rutile TiO2 with 1 Hf for Ti in 8 formula units, (110) film clamped to the lattice of MoO2, space group Cm, the ideal rutile cell's axes a ≤ b by PBEsol (remark: not checked against measurements; for one orientation of the dopants; the cell is polar, so this may be a frozen ferroelectric's response; undoped rutile TiO2 comes out much too soft; includes local shifts around the defects) -> ionic polarization from formal charges 5.8 μC/cm²
α-quartz SiO2 [P3221], Ge on Si's site next to N on O's site, charge +1, spin 1, about C1 symmetry, nucleus: O with 2 Si at 1.58 to 1.63 Å, 2.65 Å from the atom with the most spin by HSE06 -> isotropic ¹⁷O hyperfine coupling a -3.94 MHz, axial ¹⁷O hyperfine coupling b (A∥ = a + 2b) -2.67 MHz, quadrupole coupling eQVzz/h of ¹⁷O -4.97 MHz, field-gradient asymmetry η 0.21, net spin on the atom (in its Voronoi cell) 0.030 electrons, net s spin on the atom (in its PAW sphere) 0.001 electrons